Simulation summary

## TlHfSe2 (R-3m, #166)
r2SCAN+rVV10 results
volumetric mass density: 8.64 g/cm³
energy relative to competing phases: 35 meV atom⁻¹
cohesive energy: 4.74 eV per atom
D(EF): 0.51 per eV per atom

## 2H-CdI2 (P-3m1)
r2SCAN+rVV10 results
volumetric mass density: 5.65 g/cm³
energy relative to competing phases: -80 meV atom⁻¹
cohesive energy: 2.12 eV per atom
expt.: density = 5.67 g/cm³ (α (C6)), cohesive energy = 126 kcal/mol (CdI2 type)

## NaIr2B2 (I4/mmm, #139)
r²SCAN results
volumetric mass density: 9.12 g/cm³
energy relative to competing phases: -46 meV atom⁻¹
cohesive energy: 5.85 eV per atom
D(EF): 0.25 per eV per atom

## Lu2AsI2 (R-3m, #166)
optB86b-vdW results
volumetric mass density: 7.63 g/cm³
energy relative to competing phases: -77 meV atom⁻¹
D(EF): 0.27 per eV per atom